Simulation summary

Crystal	Space group	Functional	Result
barium calcium tungstate	C2/m	r²SCAN shifted to the HSE06 gap	refractive index at long wavelengths 2.05; electronic permittivity 4.20; refractive index at 589 nm 2.10; birefringence at long wavelengths 0.007; birefringence at 589 nm 0.007; Abbe number 28
Ho$_2$Zn$_{17}$	R$\bar{3}$m	r2SCAN	colour CIELAB (L*) 82; colour CIELAB (a*) 2; colour CIELAB (b*) -6; colour CIELAB (C*) 6
C$_5$H$_6$ClN$_3$O	P2$_1$/c	r²SCAN+rVV10	nearest neighbours (H–N) 1.01 Å; nearest neighbours (C–H) 1.08 Å; nearest neighbours (C–N) 1.32 Å; nearest neighbours (C–O) 1.34 Å; nearest neighbours (C–Cl) 1.75 Å
RuCd$_2$H$_6$	Fm$\bar{3}$m	r2SCAN	formation energy -0.01 eV/atom
lead magnesium tungstate	Pnma	r²SCAN shifted to the HSE06 gap	refractive index at long wavelengths 2.36; electronic permittivity 5.56; refractive index at 589 nm 2.45; birefringence at long wavelengths 0.038; birefringence at 589 nm 0.044; Abbe number 19
Mn$_3$CoRh$_{12}$	P4/mmm	r2SCAN	electrons per atom (filled shells, Mn 3d) 5.5; band centre from the Fermi level (filled shells, Mn 3d) -2.85 eV; electrons per atom (filled shells, Co 3d) 7.5; band centre from the Fermi level (filled shells, Co 3d) -3.04 eV; electrons per atom (filled shells, Rh 4d) 8.3; band centre from the Fermi level (filled shells, Rh 4d) -2.88 eV
Mg$_2$Ir$_5$InSi$_2$	P4/mbm	r2SCAN	calculated band gap 0.00 eV
Ni$_8$GaGe$_2$	C2/m	r2SCAN	mean Bader basin volume (Ni) 11.0 Å³; mean Bader basin volume (Ga) 11.6 Å³; mean Bader basin volume (Ge) 12.5 Å³